Calculated properties

Ni5Li (P4/mmm) by DFT-PBEsol => formation enthalpy 0.0 eV per atom
ordered Cd0.25Hg0.5Zn0.25Te (P-4m2) by PBEsol+D3(BJ) => formation enthalpy -0.1 eV per atom
Ir2Si (Fm-3m) by PET-OMat-S (machine-learned potential) => formation enthalpy -0.5 eV per atom
TaRhRu (P63/mmc) by DFT-HSE06 => formation enthalpy -0.5 eV per atom
Ti6Si2P (P-62m) by DFT (LDA) (remark: doubtful: it includes the strain energy of another functional's geometry) => formation enthalpy -0.9 eV per atom
GaScSeTe2 (R-3m) by r2SCAN+rVV10+SOC (remark: doubtful: it includes the strain energy of another functional's geometry) => formation enthalpy -0.9 eV per atom
K2AlH5 (P4/mmm) by BLYP (remark: doubtful: it includes the strain energy of another functional's geometry) => formation enthalpy -0.3 eV per atom
MgAuCuSn (F-43m) by BEEF-vdW => formation enthalpy -0.1 eV per atom
Cd2Zr2Zn (I4/mmm) by DFT (LDA) => formation enthalpy -0.2 eV per atom
RbLi2SbBr6 (R-3) by optB88-vdW => formation enthalpy -1.7 eV per atom
stannite-type Cu2CdSnTe4 by DFT-PBEsol => formation enthalpy -0.2 eV per atom
MoGa2Al (I4/mmm) by PET-OMat-S (machine-learned potential) => formation enthalpy -0.1 eV per atom
Pb5SnS5Se (P3m1) by AM05 => formation enthalpy -0.5 eV per atom
Hg6S3Se2Te (P3m1) by DFT-r2SCAN => formation enthalpy -0.2 eV per atom
Sc2CdSi2 (P4/mbm) by DFT-PBEsol => formation enthalpy -0.7 eV per atom
Bi2STeCl2 (P3m1) by r2SCAN+D3(BJ) => formation enthalpy -0.7 eV per atom
CsRb2LaI6 (R3) by DFT (LDA) (remark: doubtful: it includes the strain energy of another functional's geometry) => formation enthalpy -1.8 eV per atom
Ga4PAs2Sb (Pmm2) by DFT-PBEsol => formation enthalpy -0.3 eV per atom
NaAgPo (P4/nmm) by PBEsol+D3(BJ)-ATM+SOC => formation enthalpy -0.3 eV per atom
WMo3Te8 (Imm2) by rVV10 => formation enthalpy -0.1 eV per atom
ordered CdSn0.5Si0.5Sb2 (I-42m) by DFT-r2SCAN => formation enthalpy 0.0 eV per atom
Ca3In2Ga (Cmmm) by DFT-r2SCAN => formation enthalpy -0.5 eV per atom
Ta2VMo2 (R-3m) by DFT-r2SCAN => formation enthalpy -0.1 eV per atom
antiperovskite Sr3SnO by DFT-r2SCAN => formation enthalpy -1.7 eV per atom